Simulation summary

crystal	symmetry	method	remark	result	experiment
Sr2Cu3Ga5	P-4m2	r²SCAN	-	real part of the dielectric function at 633 nm -10; ε2 at 633 nm 22	-
La5Mg4Zn4	I4/m	r²SCAN	-	plasma frequency ωp 2.23 eV; Fermi-surface rms average of vF 2.59 ×10⁵ m/s; product of electrical resistivity ρ and carrier mean free path λ 28.5 ×10⁻¹⁶ Ω m²; lowest free-carrier plasma energy 2.15 eV; maximum Drude plasma frequency 2.38 eV; best-axis ρλ 25.9 ×10⁻¹⁶ Ω m²	-
Pm2TeS2	P-3m1, #164	HSE	4f levels left out	calculated band-gap energy 2.36 eV	-
Ga2GeSe4	Cccm, #66	r²SCAN	-	conduction-band effective mass 0.39 m_e	-
Ca3SbP	C2/m	r2SCAN+rVV10	-	density-of-states mass of conduction electrons 1.9 m_e; effective density of states in the conduction band at 300 K 6.3e+19 per cm³; energy of the next conduction band above the lowest one 0.29 eV; effective mass (holes) 0.36 m_e; hole density-of-states effective mass 0.42 m_e; valence-band effective DOS at 300 K 6.8e+18 per cm³	-
Ni2Hf2Si3	Cmcm, #63	r²SCAN	-	Im ε_inter at ħω = 3 eV 15; Im ε_inter at ħω = 5 eV 12	-
GaAuGe	P63mc, #186	r²SCAN	-	Im ε_inter at ħω = 0.5 eV 39; Im ε_inter at ħω = 0.75 eV 37; Im ε_inter at ħω = 1 eV 26; Im ε_inter at ħω = 1.25 eV 21; Im ε_inter at ħω = 1.5 eV 15; Im ε_inter at ħω = 2 eV 16	-
VNi3Se3S	R3m, #160	r2SCAN with spin–orbit coupling	-	magnetocrystalline anisotropy constant -0.34 MJ/m³; MCA energy -0.11 meV per magnetic atom; total spin magnetisation (μ₀M_spin) 0.22 T	-
PuSb	P4/mmm, #123	r2SCAN+rVV10	-	maximum sphere-projected spin moment 5.25 Bohr magnetons	PuSb (Fm-3m): ordered moment 0.63 μB (for Pu)
NpNi2Si2	I4/mmm	r²SCAN	-	magnetic moment 0.00 μ_B/atom	-
TlLiCsSb	R3m, #160	HSE	-	calculated band-gap energy 0.87 eV	-
AuMn5S8	F-43m, #216	r²SCAN	-	magnetization 0.44 T; P(EF) 100 %	-
BaLuHO2	P3221	r²SCAN	-	density-of-states mass of conduction electrons 6.5 m_e; effective density of states in the conduction band at 300 K 4.1e+20 per cm³; energy of the next conduction band above the lowest one 0.08 eV; effective mass (holes) 1.4 m_e; hole density-of-states effective mass 2.0 m_e; valence-band effective DOS at 300 K 7.2e+19 per cm³	-
Cu2TeSe	R3m	r²SCAN	-	shear modulus 8.7 GPa; E 25.0 GPa; Poisson ratio (ν) 0.44; density 6.19 g/cm^3; bulk modulus under hydrostatic loading 68.4 GPa; universal anisotropy index A^U 2.6	-
Au3Sc4Y2C3	C2/c, #15	r²SCAN	-	calculated SOC-corrected band gap 0.00 eV	-
IrBiSr2O6	P21/c, #14	r²SCAN	-	maximum sphere-projected spin moment 0.79 Bohr magnetons; average spin splitting in the highest 1 eV of occupied states 0.046 eV; average spin splitting in the lowest 1 eV of unoccupied states 0.050 eV; highest degree of spin polarisation of an electric current 46 %; E(best non-AM order) − E(best AM order) 4.9 meV per magnetic atom	-